formula & space group & theory & remark & ratio of bulk to shear moduli (K/G) & v_l [km s⁻¹] & transverse speed of sound [km s⁻¹] & average sound velocity [km s⁻¹] & Debye temperature T_D [K] & minimum lattice thermal conductivity κ_min [W/(m·K)] \\
\hline
orthorhombic CdPtRh2O6 & Cmmm & r2SCAN meta-GGA & metallic, and in good metals electrons carry most of the heat & 2.89 & 5.93 & 2.89 & 3.24 & 428 & 1.3 \\
tetragonal ordered In0.75Al0.25Sb & I-42m & r2SCAN+rVV10 & - & 1.98 & 3.90 & 2.14 & 2.39 & 221 & 0.44 \\
Zr6NiSn2 & P-62m & r2SCAN meta-GGA & metallic, and in good metals electrons carry most of the heat & 2.01 & 5.18 & 2.83 & 3.16 & 338 & 0.78 \\
trigonal Mg6AgZn2 & P-3m1 & r2SCAN meta-GGA & metallic, and in good metals electrons carry most of the heat & 2.89 & 4.50 & 2.19 & 2.46 & 274 & 0.69 \\